| Crystal | Case | Method | Mixing energy relative to isostructural Mo2S3Te and Mo2Se3Te sheets [meV per atom] |
|---|---|---|---|
| Mo4SeS5Te2 | atomically thin sheet | PBEsol | 2.842 |